Calculated properties

When TlCrWO6 [P312, #149] is calculated with r2SCAN+U, the mean Bader basin volume (Tl) is 15.4 Å³, the mean Bader basin volume (Cr) is 7.6 Å³, the mean Bader basin volume (W) is 8.5 Å³ and the mean Bader basin volume (O) is 12.7 Å³.
When SrNbO3 [Imma, #74] is calculated with HSE06, the theoretical band gap is 0.00 eV.
We ran r2SCAN on Y3Au2Ga4 [C2/m] and found that its permittivity at 633 nm (ε1) is -2.9 and its permittivity at 633 nm (ε2) is 20.
When C7H6AgN5 [P21/c, #14] is calculated with r2SCAN+rVV10 shifted to the HSE06 gap, the refractive index at 589 nm (along b) is 1.69, the refractive index at 589 nm (along c) is 2.00 and the refractive index at 589 nm (perpendicular to the bc plane) is 2.31.
We ran r2SCAN+U on SrCaMn2O6 [Pmc21, #26] and found that its mean Bader charge (Sr) is 1.61 e, its mean Bader charge (Ca) is 1.62 e, its mean Bader charge (Mn) is 2.02 e and its mean Bader charge (O) is -1.21 e.
When BiAuF6 [P41212] is calculated with r2SCAN, the volume is 16.2 Å³ per atom.
When Rh3SnH [Pm-3m, #221] is calculated with r2SCAN, the states at the Fermi level per eV per atom of its element (Rh 4d) is 0.65, the states at the Fermi level per eV per atom of its element (Sn 5s) is 0.18, the states at the Fermi level per eV per atom of its element (Sn 5p) is 0.19 and the states at the Fermi level per eV per atom of its element (H 1s) is 0.051.
We ran r2SCAN on Mg4Pd2Au3 [C2/m, #12] and found that its nearest neighbours (Mg–Au) is 2.72 Å and its nearest neighbours (Mg–Pd) is 2.74 Å.